DFT results

crystal, space group, functional, result
VFe14Zn, Cmmm, r2SCAN, magnetic moment at the V site -1.86 μ_B; magnetic moment at the Zn site -0.08 μ_B
Mn2RuSn, I-4m2, r2SCAN, magnetic moment at the Ru site 0.04 μ_B
GdTc2P2, I4/mmm, r2SCAN, magnetic moment at the Gd site 7.09 μ_B; magnetic moment at the Tc site -0.04 μ_B
Hf3CoRu2, P4/mmm, r2SCAN, magnetic moment at the Co site 1.48 μ_B; magnetic moment at the Ru site 0.06 μ_B
Sc2Fe5GaB2, P4/mbm, r2SCAN, magnetic moment at the Sc site -0.38 μ_B; magnetic moment at the Ga site -0.07 μ_B; magnetic moment at the B site -0.18 μ_B
CoNi2, I4_1/amd, r2SCAN, magnetic moment at the Co site 2.03 μ_B
KNa2PuCl6, R3, r2SCAN+U, magnetic moment at the Pu site 4.72 μ_B
MnNi2, Cmcm, r2SCAN, magnetic moment at the Mn site 3.57 μ_B
TlPuV2O8, C2/m, r2SCAN+U, magnetic moment at the Pu site 2.75 μ_B
Bi3CmRu4O14, R-3m, r2SCAN, magnetic moment per Cm site 6.26 μ_B
FeNi3Al, C2/m, r2SCAN, magnetic moment at the Fe site 2.84 μ_B; magnetic moment at the Al site -0.05 μ_B
Sc6Mg2O, Fm-3m, r2SCAN, magnetic moment at the Sc site 0.09 μ_B
MnNi2Cu, P4/mmm, r2SCAN, magnetic moment at the Mn site 3.64 μ_B; magnetic moment at the Ni site 0.56 μ_B; magnetic moment at the Cu site 0.08 μ_B
Ni6PtSb, P-6m2, r2SCAN, magnetic moment at the Pt site 0.30 μ_B
HfFe4Ga, F-43m, r2SCAN, magnetic moment at the Hf site -0.53 μ_B; magnetic moment at the Fe site 2.34 μ_B; magnetic moment at the Ga site -0.12 μ_B
EuCl3, P2_1/m, r2SCAN+rVV10, magnetic moment at the Eu site 6.24 μ_B
GdRh3B2, P6/mmm, r2SCAN, magnetic moment at the Gd site 7.18 μ_B; magnetic moment at the Rh site -0.03 μ_B
RbCr4TiSe8, C2/m, r2SCAN, magnetic moment at the Ti site 0.68 μ_B
YVF7, P2_1/c, r2SCAN+U, magnetic moment at the V site 0.77 μ_B
AmSe2Br2, C2/m, r2SCAN+rVV10, magnetic moment at the Am site 6.18 μ_B; magnetic moment at the Se site -0.05 μ_B
Y2ZnB2, Cmmm, r2SCAN, magnetic moment at the Y site 0.08 μ_B
Y4MnGa12, Im-3m, r2SCAN, magnetic moment at the Y site -0.03 μ_B; magnetic moment at the Mn site 2.95 μ_B
Cu3FeCr8Se16, P-4m2, r2SCAN, magnetic moment at the Fe site -3.48 μ_B
Y2Fe5C4, Fmmm, r2SCAN, magnetic moment at the Y site -0.14 μ_B